Calculated properties

When a surface W atom (bonded to 10 W, and to 2 C and O of the adsorbate; 0.1 Å above the adsorbate-free surface's top heavy atom) beside the adsorbed product of the step CCTBA → CO* + C11H10Co2O5* (CCTBA dissociates at its Co-C bond) on adsorbate-free W (110) facet (coverage 0.88 per nm²) is calculated with r²SCAN+rVV10 (remark: the product may have lower forms), the shortest W–W bond length is 2.71 Å, the maximum W–W bond length is 3.29 Å, the shortest W(surface)–C(adsorbate) bond length is 2.20 Å, the longest surface–adsorbate W–C bond is 2.24 Å and the tungsten–oxygen bond distance to the adsorbate is 2.31 Å.